formula, space group, system, functional, remark, result
cubic yttrium oxide, "Ia-3, #206", "Ge interstitial, lowest-energy structure on the migration pathway", r2SCAN meta-GGA, not checked against measurements, "lowest eigenvalue of the elastic dipole tensor in charge state +4, with the Fermi level at the VBM (positive for lattice expansion) 19.1 eV; elastic dipole P_mid (intermediate eigenvalue, positive for outward expansion of the crystal), charge +4, E_F = VBM 20.8 eV; maximum eigenvalue of the elastic dipole tensor P_ij for q = +4 and E_F = E_VBM (positive = expansive) 24.0 eV"
wurtzite AlN, P63mc, "interstitial S, in the lowest form on its migration path", r2SCAN meta-GGA, not checked against measurements, minimum principal component of the elastic dipole tensor for q = 0 (positive = expansive) 21.7 eV; intermediate eigenvalue of the elastic dipole tensor in charge state 0 (positive for lattice expansion) 22.0 eV; largest eigenvalue of the defect force-dipole tensor at charge 0 (positive when the defect expands the lattice) 31.6 eV
monoclinic hafnium oxide, "P21/c, #14", "vacancy–Si defect pair (v_Hf–Si_Hf), global-minimum configuration found for each charge state", r2SCAN meta-GGA, the supercell may bias an open shell's anisotropy; not checked against measurements, "lowest eigenvalue of the elastic dipole tensor in charge state -3, with the Fermi level at the VBM (positive for lattice expansion) 2.2 eV; elastic dipole P_mid (intermediate eigenvalue, positive for outward expansion of the crystal), charge -3, E_F = VBM 4.4 eV; maximum eigenvalue of the elastic dipole tensor P_ij for q = -3 and E_F = E_VBM (positive = expansive) 16.8 eV"
4H-SiC, P63mc, "Mn on Si's site, in its lowest form at each charge", r2SCAN meta-GGA, not checked against measurements, "lowest eigenvalue of the elastic dipole tensor in charge state -1, with the Fermi level at the VBM (positive for lattice expansion) 3.8 eV; elastic dipole P_mid (intermediate eigenvalue, positive for outward expansion of the crystal), charge -1, E_F = VBM 8.1 eV; maximum eigenvalue of the elastic dipole tensor P_ij for q = -1 and E_F = E_VBM (positive = expansive) 8.1 eV"
diamond-cubic germanium, -, "P–As defect pair (P_Ge–As_Ge), global-minimum configuration found for each charge state", DD-r²SCAN, -, minimum principal component of the elastic dipole tensor for q = 0 (positive = expansive) -2.7 eV; intermediate eigenvalue of the elastic dipole tensor in charge state 0 (positive for lattice expansion) -2.7 eV; largest eigenvalue of the defect force-dipole tensor at charge 0 (positive when the defect expands the lattice) 7.2 eV
IGZO, "P2/m, #10", "vacancy–Sn defect pair (v_Ga–Sn_In), cation-ordered structure, lowest-energy configuration for each charge state", HSEsol, not checked against measurements, "lowest eigenvalue of the elastic dipole tensor in charge state -2, with the Fermi level at the VBM (positive for lattice expansion) -2.8 eV; elastic dipole P_mid (intermediate eigenvalue, positive for outward expansion of the crystal), charge -2, E_F = VBM 4.3 eV; maximum eigenvalue of the elastic dipole tensor P_ij for q = -2 and E_F = E_VBM (positive = expansive) 9.1 eV"
A-type lanthanum oxide, -, "Ru interstitial, lowest-energy structure on the migration pathway", DFT (PBEsol), the supercell may bias an open shell's anisotropy; not checked against measurements, "lowest eigenvalue of the elastic dipole tensor in charge state +1, with the Fermi level at the VBM (positive for lattice expansion) -0.7 eV; elastic dipole P_mid (intermediate eigenvalue, positive for outward expansion of the crystal), charge +1, E_F = VBM 5.8 eV; maximum eigenvalue of the elastic dipole tensor P_ij for q = +1 and E_F = E_VBM (positive = expansive) 11.4 eV"
rutile GeO2, P42/mnm, "interstitial Cu, in the lowest form on its migration path", DFT (PBEsol), the supercell may bias an open shell's anisotropy; not checked against measurements, "lowest eigenvalue of the elastic dipole tensor in charge state +2, with the Fermi level at the VBM (positive for lattice expansion) 10.7 eV; elastic dipole P_mid (intermediate eigenvalue, positive for outward expansion of the crystal), charge +2, E_F = VBM 19.2 eV; maximum eigenvalue of the elastic dipole tensor P_ij for q = +2 and E_F = E_VBM (positive = expansive) 26.9 eV"
bixbyite In2O3, Ia-3, "interstitial Ge, in the lowest form on its migration path", HSE06 hybrid DFT, a rival form or path lies close; not checked against measurements, "lowest eigenvalue of the elastic dipole tensor in charge state +2, with the Fermi level at the VBM (positive for lattice expansion) 14.1 eV; elastic dipole P_mid (intermediate eigenvalue, positive for outward expansion of the crystal), charge +2, E_F = VBM 14.1 eV; maximum eigenvalue of the elastic dipole tensor P_ij for q = +2 and E_F = E_VBM (positive = expansive) 25.8 eV"
rocksalt titanium nitride, "Fm-3m, #225", Ti-site Au, RPBE, not checked against measurements, lowest principal elastic dipole moment (positive sign: defect expands the lattice) 13.6 eV; second-largest principal component of the elastic dipole tensor (positive if the defect expands the lattice) 13.6 eV; largest principal value of the elastic dipole tensor (positive for lattice expansion) 14.1 eV
α-alumina, -, "N interstitial, global-minimum configuration found for each charge state", DD-r²SCAN, not checked against measurements, "lowest eigenvalue of the elastic dipole tensor in charge state -1, with the Fermi level at the VBM (positive for lattice expansion) 8.5 eV; elastic dipole P_mid (intermediate eigenvalue, positive for outward expansion of the crystal), charge -1, E_F = VBM 16.1 eV; maximum eigenvalue of the elastic dipole tensor P_ij for q = -1 and E_F = E_VBM (positive = expansive) 25.3 eV"
diamond cubic Si, Fd-3m, "W on Si's site, in its lowest form at each charge", r2SCAN meta-GGA, -, "lowest eigenvalue of the elastic dipole tensor in charge state -1, with the Fermi level at the VBM (positive for lattice expansion) 1.7 eV; elastic dipole P_mid (intermediate eigenvalue, positive for outward expansion of the crystal), charge -1, E_F = VBM 1.7 eV; maximum eigenvalue of the elastic dipole tensor P_ij for q = -1 and E_F = E_VBM (positive = expansive) 4.4 eV"
ordered Hf0.5Zr0.5O2, "Pc, #7", "Hf-site Ge, alloy with ordered site occupancies, energetically preferred defect structure taken separately for each charge", r2SCAN meta-GGA, the supercell may bias an open shell's anisotropy; not checked against measurements, "lowest eigenvalue of the elastic dipole tensor in charge state +1, with the Fermi level at the VBM (positive for lattice expansion) -5.3 eV; elastic dipole P_mid (intermediate eigenvalue, positive for outward expansion of the crystal), charge +1, E_F = VBM -1.5 eV; maximum eigenvalue of the elastic dipole tensor P_ij for q = +1 and E_F = E_VBM (positive = expansive) 5.3 eV"
hafnon (hafnium silicate), -, "vacancy–B defect pair (v_O–B_Si), global-minimum configuration found for each charge state", HSEsol, the supercell may bias an open shell's anisotropy; not checked against measurements, "lowest eigenvalue of the elastic dipole tensor in charge state +2, with the Fermi level at the VBM (positive for lattice expansion) -8.6 eV; elastic dipole P_mid (intermediate eigenvalue, positive for outward expansion of the crystal), charge +2, E_F = VBM -4.4 eV; maximum eigenvalue of the elastic dipole tensor P_ij for q = +2 and E_F = E_VBM (positive = expansive) 4.5 eV"
β-Ga2O3, C2/m, "Zn on Ga's site, in its lowest form at each charge", HSE06 hybrid DFT, not checked against measurements, "lowest eigenvalue of the elastic dipole tensor in charge state -1, with the Fermi level at the VBM (positive for lattice expansion) 4.4 eV; elastic dipole P_mid (intermediate eigenvalue, positive for outward expansion of the crystal), charge -1, E_F = VBM 4.6 eV; maximum eigenvalue of the elastic dipole tensor P_ij for q = -1 and E_F = E_VBM (positive = expansive) 5.4 eV"
zincblende Si0.5Ge0.5, -, "Mn interstitial, ordered alloy, at the energy minimum of the migration path", HSE06 hybrid DFT, not checked against measurements, "lowest eigenvalue of the elastic dipole tensor in charge state +1, with the Fermi level at the VBM (positive for lattice expansion) 4.1 eV; elastic dipole P_mid (intermediate eigenvalue, positive for outward expansion of the crystal), charge +1, E_F = VBM 5.6 eV; maximum eigenvalue of the elastic dipole tensor P_ij for q = +1 and E_F = E_VBM (positive = expansive) 5.6 eV"